Simulation summary

crystal & symmetry & case & theory & result \\
\hline
Al$_2$ZnAg$_2$S$_5$ & Cm & - & hybrid DFT (HSE06) & calculated minimum vertical band gap 2.356 eV \\
Cu$_4$Pt$_3$ & R3m & P = 3 GPa & DFT (LDA) & density of states N(E) averaged over approximately E$_F$ ± 0.2 eV 0.497 states/eV per atom \\
Ni$_2$Pt$_5$Co$_2$Pd & P2/m & +1% axial strain in the [100] direction & hybrid DFT (HSE06) & magnetic moment 0.93 μ_B/atom \\
InSbTe$_2$ & R3m & - & rVV10 & heat of formation -0.15 eV atom⁻¹ \\